Computed values

We ran LAK on cubic NiPt intermetallic (Pm-3m) and found that its density of states within about 0.2 eV of the Fermi level is 1.415 states/eV per atom and its mean Fermi velocity is 3.704 10⁵ m/s.
Experimentally, unstrained CrTe (NiAs type, P63/mmc) has an ordered moment of 2.45 μB (for Cr). When NiAs-type CrTe (+1.8% [1-100]/[0001] shear strain) is calculated with PBE, the density of states within about 0.2 eV of the Fermi level is 0.559 states/eV per atom, the spin polarisation near the Fermi level is 41.90 %, the largest spin moment on one atom is 3.361 μB, the energy relative to the unstrained cell is 0.680 meV/atom and the shear stress is 0.514 GPa.